First-principles data

LDA (VWN) run on Lu2SnSe (lutetium tin selenide) in R-3m, #166 finished: DOS near EF (about ±0.2 eV) = 0.420 states/eV per atom, ⟨vF⟩ = 4.268 10⁵ m/s
WC run on intermetallic PbAgBi in P63mc, #186 finished: DOS near EF (about ±0.2 eV) = 0.311 states/eV per atom
DFT-PBEsol run on α′-Ag3In finished: DOS near EF (about ±0.2 eV) = 0.295 states/eV per atom, ⟨vF⟩ = 12.23 10⁵ m/s, unscreened plasma energy averaged over polarisation directions = 8.431 eV, orientationally averaged ρλ figure of merit = 9.068 10⁻¹⁶ Ω m²
vdW-DF3-opt2 run on nickel diphosphide in Pnnm, #58 finished: DOS near EF (about ±0.2 eV) = 0.247 states/eV per atom
r2SCAN+D3(BJ)-ATM+SOC run on ZrWSi (zirconium tungsten silicide) in P-62m, #189 finished: DOS near EF (about ±0.2 eV) = 0.855 states/eV per atom
PBEsol+SOC run on Ru6ZnSi (ruthenium zinc silicide) in P4/mmm, #123, with the lattice vectors of Fe6ZnSi finished: DOS near EF (about ±0.2 eV) = 1.043 states/eV per atom
PBEsol+SOC run on intermetallic Mg2Y2LuIn in P-3m1, #164 finished: DOS near EF (about ±0.2 eV) = 0.847 states/eV per atom
hybrid DFT (HSE06) run on Ta3CuAl2 in P2/m finished: DOS near EF (about ±0.2 eV) = 0.390 states/eV per atom
MS1 run on Ta2MoSe4Te2 in P3m1, #156, -2.4% strain applied along the [11-20] axis finished: DOS near EF (about ±0.2 eV) = 0.643 states/eV per atom
LDA (VWN) run on HfSeTe in P3m1, #156, under an applied pressure of 4.5 GPa finished: DOS near EF (about ±0.2 eV) = 0.260 states/eV per atom, ⟨vF⟩ = 4.294 10⁵ m/s
r2SCAN+rVV10 run on D022 VNi3 in I4/mmm finished: DOS near EF (about ±0.2 eV) = 0.610 states/eV per atom, ⟨vF⟩ = 2.932 10⁵ m/s
PBEsol+SOC run on intermetallic SrIrCuZn in R3m, #160, -0.5% strain applied along the [1-100] axis finished: DOS near EF (about ±0.2 eV) = 0.446 states/eV per atom, ⟨vF⟩ = 4.462 10⁵ m/s
hybrid DFT (HSE06) run on CoNiW2Sb4 (cobalt nickel tungsten antimonide) in P-3m1, #164 finished: DOS near EF (about ±0.2 eV) = 0.293 states/eV per atom, VRH shear modulus G = 81.57 GPa, E_VRH = 208.2 GPa, elastic stiffness constant C11 = 224.7 GPa, elastic stiffness constant C12 = 105.9 GPa, elastic stiffness constant C13 = 120.6 GPa
r2SCAN+SOC run on RuO2 in P42/mnm, -2.25% biaxial strain in the (001) plane, other dimensions held finished: DOS near EF (about ±0.2 eV) = 0.469 states/eV per atom, energy relative to the unstrained structure = 20.55 meV per atom, average in-plane stress (tensile positive) = -14.91 GPa
optB88-vdW run on PdSnSb2 (palladium tin antimonide) in Cmmm, #65 finished: DOS near EF (about ±0.2 eV) = 0.585 states/eV per atom, ⟨vF⟩ = 7.577 10⁵ m/s
r2SCAN+SOC run on Ni8N (nickel nitride) in Fm-3m, #225 finished: DOS near EF (about ±0.2 eV) = 1.176 states/eV per atom, maximum atom-resolved spin moment = 0.799 μB, maximum absolute m_orb over all atomic sites = 0.066 μB